Cd_{La} in rhombohedral perovskite LAO (on 1 of 8 sublattice sites) was studied in PBEsol, where its lattice constant a equals 5.346 Å, its lattice constant c equals 13.02 Å, its mean distance from the doped site to its 12 nearest neighbours equals 2.690 Å and its change in volume per atom equals -0.469 %.
Within PBEsol, the Rh-Co-Ni compound RhCo₆Ni [No. 123] is found to have a lattice constant a of 3.515 Å, a lattice constant c of 7.022 Å, a density of 9.862 g/cm³, a mean distance to the nearest neighbour of 2.452 Å and a mean distance from Ni to its 12 nearest neighbours of 2.456 Å.